DFT results

According to HSE06 hybrid DFT, Al_Se point defect in suspended monolayer InSe (remark: such sites, shapes and spins missed their lab check) has a total magnetic moment (spin only) in charge state +2 of 1 Bohr magnetons, a separation between the Al atom and its closest neighbour, Se, for q = +2 of 2.45 Å, a Bader charge of the Al atom in charge state +2 of 0.92 e, a total magnetic moment (spin only) in charge state +1 of 2 Bohr magnetons, a separation between the Al atom and its closest neighbour, Se, for q = +1 of 2.47 Å and a Bader charge of the Al atom in charge state +1 of 1.07 e.